Calculations on cubic O6Pb2ScTa with GW (G0W0 from r2SCAN) yield a calculated bandgap energy of 3.88 eV.